Calculated properties

Crystal  Case  Theory  Remark  Result
Pt(CH3C(O)CHC(CH2)O)(acac) adsorbed on Si-terminated PtSi(011) (axes b < a < c)  acac: acetylacetonate  rev-vdW-DF2  this method missed its lab check  formation energy taking Pt(s), CH₄(g), H₂O(g) and H₂(g) as the reference states 8.11 eV
Mo(NH3)Cp adsorbed on Mo/N-terminated β-Mo2N(001)  -  rev-vdW-DF2  this method missed its lab check  formation energy taking Mo(s), CH₄(g), NH₃(g) and H₂(g) as the reference states 4.47 eV
interstitial O near the interface of amorphous HfO2 on amorphous InGaZnO4  1.4 Å into the amorphous InGaZnO4 from interface 1, bonded to 1 O at charge +2, bonded to 1 Ga + 3 Zn at charge -2, Fermi level at the VBM of amorphous InGaZnO4, against O2 molecules  HISS  one site in one model; the defect moves or rebonds away from this site; not checked against measurements  E_form(q = 0) 0.35 eV
CHC on the mixed nitrogen/titanium-terminated TiN (100) surface  -  r2SCAN+rVV10//rev-vdW-DF2  the same calculation in rev-vdW-DF2 missed its lab check  formation energy with CH₄(g) and H₂(g) as reference states 4.27 eV
F interstitial in amorphous In-Ga-Zn-O (In:Ga:Zn = 2:1:1)  at a site where it rests at charge -1 as a fluoride ion, with F bonded to In at 2.17 Å, Zn at 2.46 Å, In at 2.48 Å, In at 2.56 Å, Fermi level at the conduction band minimum, against ½F2  HISS  a learned potential made the glass; not checked against measurements; one site in one model  E_form, charge state -1 -3.72 eV
RhF on B/Rh(111) at an B precoverage of 23.8 atoms/nm²  1.01 nm² cell  RPBE//rev-vdW-DF2  the same calculation in rev-vdW-DF2 missed its lab check on clean surfaces; the surface itself rearranges; a bond is so stretched that an adsorbate may be little more than its pieces; the layer rearranges into a lower form than its reference; the layer has a lower arrangement that the search missed  formation energy w.r.t. Rh(s) + HF(g) + H₂(g) -0.75 eV; change in adsorption energy relative to the clean surface (positive = weaker binding) -1.76 eV
V_O near an interface of HfO₂/SiO₂/Si(001)  0.1 Å into the amorphous SiO2 from interface 1, the upper (001) face of Si against SiO2, at a site bonded to 2 Si, Fermi level at the VBM of Si, against O2 molecules  DFT-r2SCAN  one site in one model; not checked against measurements  E_form(q = 0) 4.63 eV
O interstitial in amorphous In-Ga-Zn-O (In:Ga:Zn = 1:4:1)  at a site where it rests at charge 0 as a peroxide ion, with O bonded to Ga at 1.89 Å, In at 2.11 Å, and O bonded to Ga at 1.94 Å, Zn at 2.10 Å, Fermi level at the conduction band minimum, against ½O2  DFT-HSE06  a learned potential made the glass; not checked against measurements, and a related check on crystals missed; one site in one model  E_form, charge state 0 1.09 eV; E_form, charge state -2 -1.54 eV
SiHBr₂/Mo(110)  -  optB88-vdW//rev-vdW-DF2  the same calculation in rev-vdW-DF2 missed its lab check; some starts fell apart, so it may be short-lived  E_form (ref. HBr(g), SiH₄(g), H₂(g)) -3.51 eV
interstitial H2O (molecular or as 2 OH) in a-In-Ga-Zn-O with In:Ga:Zn = 2:3:1  at a site beside a void where it rests at charge 0 as two hydroxyls, with O bonded to Ga at 2.08 Å, In at 2.20 Å, In at 2.36 Å, and O bonded to In at 2.11 Å, In at 2.22 Å, Fermi level at the conduction band minimum, against water vapour  HISS  a learned potential made the glass; not checked against measurements, and a related check on crystals missed; without dispersion; one site in one model  E_form, charge state 0 -0.77 eV
Co(CH₂CHCH₂)(CO)₂ adsorbed on the Si-terminated CoSi₂(111) surface  -  optB88-vdW//rev-vdW-DF2  the same calculation in rev-vdW-DF2 missed its lab check; some starts fell apart, so it may be short-lived  formation energy taking Co(s), CH₄(g), H₂O(g) and H₂(g) as the reference states 5.44 eV
COH on the mixed hafnium/nitrogen-terminated HfN (100) surface  -  rev-vdW-DF2  this method missed its lab check; the program warned about an electronic state  E_form (ref. CH₄(g), H₂O(g), H₂(g)) 2.64 eV